Calculated properties

Pca2_1 Hf0.5Zr0.5O2:(La,Ti) with 12.5% La and 6.25% Ti on the cation sublattice and 3.12% charge-compensating V_O on the O sublattice, zero external stress, one Hf13Zr13La4Ti2O62 SQS supercell, one domain, index 1 for the long axis and 3 for the polar axis, pointing along P relative to fluorite by HSE06 (remark: not checked against measurements; functionals disagree widely) → e33 piezoelectric coefficient -0.46 C/m2
Mg-doped wurtzite ZnS with Mg on 16.7% of cation sites, zero stress, one Zn40Mg8S48 special quasirandom structure (SQS), single-domain by r²SCAN+rVV10 (remark: not checked against measurements) → e33 piezoelectric coefficient 0.29 C/m2, e31 piezoelectric coefficient -0.19 C/m2, e15 piezoelectric coefficient -0.15 C/m2, piezoelectric stress constant e31,f of a clamped thin film -0.29 C/m2
Sn-doped polar orthorhombic ZrO2 (Pca2₁) with Sn on 6.25% of cation sites, (001) thin film under -2% epitaxial strain, equal biaxial, one Zr30Sn2O64 SQS supercell, single-domain, Cartesian 1 along the longest lattice vector of the polar cell, 3 along +P with fluorite as the zero of polarization by PBEsol (remark: not checked against measurements) → e33 piezoelectric coefficient -1.05 C/m2, e31 piezoelectric coefficient -1.10 C/m2, e32 piezoelectric coefficient -1.91 C/m2, e15 piezoelectric coefficient -0.11 C/m2, e24 piezoelectric coefficient 0.82 C/m2
polar orthorhombic (Pca21) Hf0.5Zr0.5O2 with Tm on 6.25% of the cation sites and compensating vacancies on 1.56% of the O sites, zero external stress, one Hf15Zr15Tm2O63 SQS supercell, one domain, index 1 for the long axis and 3 for the polar axis, pointing along P relative to fluorite by LDA (remark: not checked against measurements) → e33 piezoelectric coefficient -1.48 C/m2, e31 piezoelectric coefficient -0.89 C/m2, e32 piezoelectric coefficient -1.43 C/m2, e15 piezoelectric coefficient -0.10 C/m2, e24 piezoelectric coefficient 0.72 C/m2
polar orthorhombic (Pca21) Hf0.75Zr0.25O2 with Al on 6.25% of the cation sites and compensating vacancies on 1.56% of the O sites, zero external stress, one Hf23Zr7Al2O63 SQS supercell, one domain, index 1 for the long axis and 3 for the polar axis, pointing along P relative to fluorite by r²SCAN (remark: not checked against measurements) → e33 piezoelectric coefficient -1.20 C/m2, e31 piezoelectric coefficient -1.92 C/m2, e32 piezoelectric coefficient -1.49 C/m2, e15 piezoelectric coefficient -0.34 C/m2, e24 piezoelectric coefficient 0.88 C/m2
wurtzite Zn0.67Mg0.33O with Sr on 16.7% of the cation sites, stress-free, one quasi-random Zn24Mg16Sr8O48 cell, single domain by PBEsol (remark: not checked against measurements) → e33 piezoelectric coefficient 1.44 C/m2, e31 piezoelectric coefficient -0.55 C/m2, e15 piezoelectric coefficient -0.51 C/m2, piezoelectric stress constant e31,f of a clamped thin film -1.39 C/m2
wurtzite GaN with Ca on 16.7% of the cation sites and Si on 16.7% of the cation sites, (0001) film at 0% biaxial strain, one quasi-random Ga32Ca8Si8N48 cell, single domain by LDA (remark: not checked against measurements) → e33 piezoelectric coefficient 0.90 C/m2, e31 piezoelectric coefficient -0.49 C/m2, e15 piezoelectric coefficient -0.34 C/m2, piezoelectric stress constant e31,f of a clamped thin film -0.81 C/m2
polar orthorhombic (Pca2_1) Hf0.5Zr0.5O2, Ca on 3.12% of cation sites, compensating O vacancies on 1.56% of O sites, uncompensated O vacancies on 1.56% of O sites, zero external stress, one Zr16Hf15CaO62 SQS supercell, one domain, index 1 for the long axis and 3 for the polar axis, pointing along P relative to fluorite by HSE06 (remark: not checked against measurements) → e33 piezoelectric coefficient -0.86 C/m2, e31 piezoelectric coefficient -1.16 C/m2, e32 piezoelectric coefficient -1.14 C/m2, e15 piezoelectric coefficient -0.03 C/m2, e24 piezoelectric coefficient 0.73 C/m2
Na-In co-doped wurtzite ZnO with 25% Na and 25% In on the cation sites, zero stress, one Zn24Na12In12O48 special quasirandom structure (SQS), single-domain by r²SCAN (remark: not checked against measurements; functionals disagree widely) → e33 piezoelectric coefficient 2.48 C/m2
Hf0.5Zr0.5O2:(Y,W) in the polar Pca2₁ phase, on 6.25% and 3.12% of cation sites respectively, zero external stress, one Zr15Hf14Y2WO64 SQS supercell, one domain, index 1 for the long axis and 3 for the polar axis, pointing along P relative to fluorite by HSE06 (remark: not checked against measurements) → e33 piezoelectric coefficient -1.43 C/m2, e31 piezoelectric coefficient -2.27 C/m2, e32 piezoelectric coefficient -1.69 C/m2, e15 piezoelectric coefficient -0.35 C/m2, e24 piezoelectric coefficient 0.56 C/m2
wurtzite GaN with Be on 4.17% of the cation sites and Ge on 4.17% of the cation sites, stress-free, one quasi-random Ga44Be2Ge2N48 cell, single domain by r²SCAN+rVV10 (remark: not checked against measurements) → e33 piezoelectric coefficient 0.74 C/m2, e31 piezoelectric coefficient -0.42 C/m2, e15 piezoelectric coefficient -0.29 C/m2, piezoelectric stress constant e31,f of a clamped thin film -0.60 C/m2
polar orthorhombic (Pca21) Hf0.75Zr0.25O2 with Y on 12.5% of the cation sites and compensating vacancies on 3.12% of the O sites, stress-free, one quasi-random Hf21Zr7Y4O62 cell, single domain, axis 1 the long one and 3 along the polarization as counted from fluorite by r²SCAN (remark: not checked against measurements) → e33 piezoelectric coefficient -0.62 C/m2, e31 piezoelectric coefficient -0.45 C/m2, e32 piezoelectric coefficient -1.04 C/m2, e15 piezoelectric coefficient 0.12 C/m2, e24 piezoelectric coefficient 0.66 C/m2
HfO2:(Ba,Mo) in the polar Pca2₁ phase, on 3.12% and 3.12% of cation sites respectively, zero external stress, one Hf30BaMoO64 SQS supercell, one domain, index 1 for the long axis and 3 for the polar axis, pointing along P relative to fluorite by HSE06 (remark: not checked against measurements; functionals disagree widely) → e33 piezoelectric coefficient -2.64 C/m2
wurtzite ZnO with Mn on 33.3% of the cation sites, stress-free, one quasi-random Zn32Mn16O48 cell, single domain by HSE06 (remark: not checked against measurements; an electronic state is unsure) → e33 piezoelectric coefficient 1.20 C/m2, e31 piezoelectric coefficient -0.56 C/m2, e15 piezoelectric coefficient -0.42 C/m2, piezoelectric stress constant e31,f of a clamped thin film -1.22 C/m2
polar orthorhombic (Pca21) HfO2 with Ag on 6.25% of the cation sites and compensating vacancies on 4.69% of the O sites, zero external stress, one Hf30Ag2O61 SQS supercell, one domain, index 1 for the long axis and 3 for the polar axis, pointing along P relative to fluorite by r²SCAN+rVV10 (remark: not checked against measurements) → e33 piezoelectric coefficient -0.83 C/m2, e31 piezoelectric coefficient 0.08 C/m2, e32 piezoelectric coefficient -1.40 C/m2, e15 piezoelectric coefficient 0.32 C/m2, e24 piezoelectric coefficient 0.81 C/m2
Pca2_1 Hf0.5Zr0.5O2:(Gd,Ti) with 6.25% Gd and 3.12% Ti on the cation sublattice and 1.56% charge-compensating V_O on the O sublattice, zero external stress, one Zr15Hf14Gd2TiO63 SQS supercell, one domain, index 1 for the long axis and 3 for the polar axis, pointing along P relative to fluorite by LDA (remark: not checked against measurements; functionals disagree widely) → e33 piezoelectric coefficient -1.25 C/m2